DFT results

* Si-site vacancy close to the SiO2/4H-SiC interface, model 3 with SiO2 on both polar faces, 3.2 Å inside 4H-SiC from interface 1, where its Si face (0001) meets SiO2, site bonded to 4 C: DFT (r2SCAN) (remark: one site in one model; shallow levels aren't counted; the defect moves or rebonds away from this site) most stable defect charge state at the valence-band edge of 4H-SiC 2 e, most stable charge state when E_F lies at the CBM of 4H-SiC -3 e